Calculated properties

Crystal & Space group & System & Theory & Remark & Substitutional energy [eV] \\
\hline
PtTe$_2$ & P-3m1 & Sn on the Te site (Sn$_{\mathrm{Te}}$), on 1 of 18 sublattice sites & optB88-vdW & doubtful: it includes the strain energy of another functional's geometry & -0.05 \\
Ti$_5$Sn$_3$ & P6$_3$/mcm & La on the Ti site (La$_{\mathrm{Ti}}$) (15-fold site), on 1 of 20 sublattice sites & SevenNet-0 (machine-learned potential) & - & 0.12 \\
In2GaP2As & Cm & Si substituting for P (site 2 of 4), 1 in 12 & HSE06 & doubtful: it includes the strain energy of another functional's geometry & 2.22 \\
GaAlS3 & R32 & Se substituting for S (site 1 of 2), 1 in 24 & revTPSS & doubtful: it includes the strain energy of another functional's geometry & 0.41 \\
W2TiMoSe8 & Cm & Ta substituting for W (site 2 of 2), 1 in 4 & PET-MAD-S 1.6 (machine-learned potential) & doubtful: it includes the strain energy of another functional's geometry & -1.06 \\
Ba$_3$SrNb$_2$O$_9$ & P-3m1 & Lu on the Ba site (Lu$_{\mathrm{Ba}}$) (12-fold site), on 1 of 9 sublattice sites & HSE06 & doubtful: it includes the strain energy of another functional's geometry & 2.02 \\
Zr6B2CS3 & P-1 & Br substituting for S (site 1 of 2), 1 in 9 & OFR2 & doubtful: it includes the strain energy of another functional's geometry & 1.70 \\
RhNiP & P31m & S on the P site (S$_{\mathrm{P}}$) (3-fold site), on 1 of 9 sublattice sites & r2SCAN+SOC & doubtful: it includes the strain energy of another functional's geometry & 1.02 \\
Ga2AlP3 & Pm & Si substituting for Al (site 1 of 2), 1 in 4 & r²SCAN & - & 2.09 \\
stannite Cu$_2$HgSnSe$_4$ & - & Be on the Sn site (Be$_{\mathrm{Sn}}$), on 1 of 4 sublattice sites & LDA & doubtful: it includes the strain energy of another functional's geometry & -0.12 \\
Rb$_2$NaInI$_4$ & P2/m & Zn on the In site (Zn$_{\mathrm{In}}$), on 1 of 4 sublattice sites & LDA & doubtful: it includes the strain energy of another functional's geometry & 1.62 \\
MgCd$_5$S$_4$Te$_2$ & Cm & Zn on the Cd site (Zn$_{\mathrm{Cd}}$) (site 3 of 5), on 1 of 15 sublattice sites & r²SCAN & - & -0.19 \\